Crystal, Symmetry, System, Functional, Remark, Result
ZnMgO2, #156, +1% biaxial strain in the (0001) plane, PBEsol, -, energy relative to the unstrained structure 1.167 meV atom⁻¹; mean in-plane normal stress in the tension-positive convention 1.868 GPa
Al2PSb, Pmc21, at 6 GPa, r²SCAN, -, V/N 23 Å³ per atom
HfSnO4, I-4m2, -, r²SCAN, -, theoretical minimum direct band gap 4.137 eV
SnBaN2, #129, -, r²SCAN, -, density ρ 6.594 g cm⁻³; mean nearest-neighbour distance 2.228 Å; unit-cell edge length a 4.109 Å; length of lattice vector c 8.472 Å; average Sn-site bond length (first coordination sphere) 2.024 Å
KRb2CsH4, #123, -1.5% biaxial strain in the (001) plane, PET-OMat-S (machine-learned potential), without LO-TO splitting, top zone-centre optical mode 631 cm⁻¹
chalcopyrite SnCdSb2, -, -1.2% biaxial strain in the (100) plane, r²SCAN+rVV10, -, energy relative to the unstrained structure 1.791 meV atom⁻¹; mean in-plane normal stress in the tension-positive convention -0.704 GPa
GaInSTe2, #9, -, r²SCAN, -, formation energy -0.5 eV per atom
SnPdTi, #216, on the lattice of HfPdSn, r²SCAN, -, theoretical minimum direct band gap 1.158 eV
Be4SeS3, #38, -, AFQMC, -, cohesive energy 4.387 eV per atom
NbV2C, Cmcm, -, PET-MAD-S 1.6 (machine-learned potential), without LO-TO splitting, top zone-centre optical mode 564 cm⁻¹
InNiCu2, #123, -, MACE-MPA-0 (machine-learned potential), -, minimum optical phonon frequency ω_min at the Γ point (imaginary modes negative) 100.3 cm⁻¹
Ga2InP2Sb, #8, -, MACE-MPA-0 (machine-learned potential), -, V/N 26 Å³ per atom
MgZn3S2Te2, C2, +1.6% uniaxial strain along [100], GW (G₀W₀@r²SCAN), -, theoretical band-gap energy 3.0 eV
Cd2GeSiAs4, #121, -, MACE-MPA-0 (machine-learned potential), -, elastic stiffness c44 22.26 GPa; highest phonon frequency at q = 0 for the cell used in the calculation 320.6 cm⁻¹; Poisson's ratio (Hill) 0.369; longitudinal sound velocity vl (polycrystalline) 3.756 km s⁻¹; transverse wave speed cT in a polycrystalline solid 1.712 km s⁻¹; Debye temperature from elastic constants 194.4 K
Ga2PSb, #12, -, PBEsol, -, formation energy 0.0 eV per atom
Sn2Co, #140, -, MACE-MPA-0 (machine-learned potential), -, formation energy -0.1 eV per atom